Simulation summary

CsClO₂ (space group Cmcm, #63) by r2SCAN -> heat of formation -0.78 eV atom⁻¹
PbTeO3 (space group R3m) by HSE06 -> heat of formation -1.01 eV atom⁻¹